Mo(NH2)Br* dissociation to MoBr* + NH2* on β-Mo2N(001) (Mo/N termination)
functional: RPBE//rev-vdW-DF2
remark: this method puts whole depositions too far uphill; the program warned about an electronic state
reaction energy (each species adsorbed separately): 0.56 eV

the reaction WHO2Cl* → WO2Cl* + H* on W(110)
functional: r2SCAN+rVV10//rev-vdW-DF2
remark: this method puts whole depositions too far uphill
reaction energy (each species adsorbed separately): -0.62 eV

loss of one F atom from adsorbed SiF2 to the Ir(211) surface, leaving SiF* and F*
functional: r2SCAN+rVV10//rev-vdW-DF2
remark: not checked against measurements
reaction energy (each species adsorbed separately): -0.15 eV

ring-opening reaction of cyclo[CCCCCH(O)CH]* to adsorbed CCHCH(O)CCC over Mo(110)
functional: rev-vdW-DF2
remark: not checked against measurements
reaction energy (each species adsorbed separately): -0.83 eV

the reaction BHOC(CF3)(CHC(CF3)(O))* → hfac* + BH* on Ru(0001), hfac: hexafluoroacetylacetonate
functional: RPBE//rev-vdW-DF2
remark: not checked against measurements
reaction energy (each species adsorbed separately): 0.54 eV

β-Si3N4(0001) with surface group densities of 6.0 nm⁻² for OH and 6.0 nm⁻² for NH, etch step (*N)2SiF2 + HF(g) + NH3(g) → (*N)SiF3 + *NH + NH3(g) (HF breaking the Si-N back bond, with NH3 as the proton's relay; once the site has reacted with 1 HF; the site also has a dative bond to *NH2), 1.50 nm² slab model
functional: r2SCAN+rVV10
remark: not checked against measurements; the surface is metastable, as it has a lower form
reaction energy (from the separated reactants to the separated products): -0.90 eV
reaction energy (from the separated reactants to the adsorbed products, before desorption): -1.54 eV

amorphous SiO2 network, reaction Si-O + H2 → Si-H + H-O of one molecule with one Si-O bond, attack on the Si of an SiO4 unit at one 1.65 Å bond chosen for a low saddle point, leaving O shared by 2 Si with a bridging angle of 157°
functional: rev-vdW-DF2 on r2SCAN+rVV10 geometries
remark: the same calculation in r2SCAN+rVV10 missed its lab check on reaction energies; a learned potential made the glass
reaction energy (from the free gas and the empty glass, negative if favourable): 0.31 eV

Si(110) surface with each topmost Si atom capped by one hydrogen atom, reaction AsH3 → AsH2* + H* (opening one of the surface's Si-Si bonds), slab cell with a surface area of 1.25 nm²
functional: ωB97M-V//r2SCAN+rVV10
remark: not checked against measurements
reaction energy (from the separated reactants to the adsorbed products): 0.04 eV

the reaction CH2C(N)NH2* → CH2C(N)NH* + H* on Ni/Si-terminated NiSi(111)
functional: r2SCAN+rVV10//rev-vdW-DF2
remark: not checked against measurements
reaction energy (each species adsorbed separately): -0.51 eV

RhCl(CO)2* + H* → Rh(CO)2* + HCl* on Rh(111)
functional: r2SCAN+rVV10//rev-vdW-DF2
remark: this method puts whole depositions too far uphill; the slab's lower magnetic state isn't used
reaction energy (each species adsorbed separately): 1.42 eV

bare TiN(100) surface, reaction aniline → C6H6N* + H* (by C-H scission, on the surface's metal atoms), slab cell with a surface area of 1.16 nm²
functional: RPBE//r2SCAN+rVV10
remark: not checked against measurements
reaction energy (from the separated reactants to the adsorbed products, with the surface annealed): 0.92 eV

CHCCHCCH* dissociation to CHCCHCC* + H* on the CoAl(110) surface exposing both Al and Co
functional: RPBE//rev-vdW-DF2
remark: not checked against measurements
reaction energy (each species adsorbed separately): -0.02 eV